First-principles data

Q: What does TM give for VGeAs (I4mm) (same cell size and shape as NbGeAs)?
A: The D(E) averaged from about 0.2 eV below to about 0.2 eV above E_F is 0.645 states/eV per atom and the Fermi velocity averaged over the Fermi surface is 3.254 10⁵ m/s.

Q: What does DFT-LDA give for ordered IrSn₀.₅Ge₀.₅Se₄ (P-1) (remark: doubtful: it includes the strain energy of another functional's geometry)?
A: The formation energy is -0.3 eV per atom.